First-principles data

DFT-PBEsol run on Li8Na4HgPb3 (space group Pm-3m) finished: formation energy = -0.3 eV per atom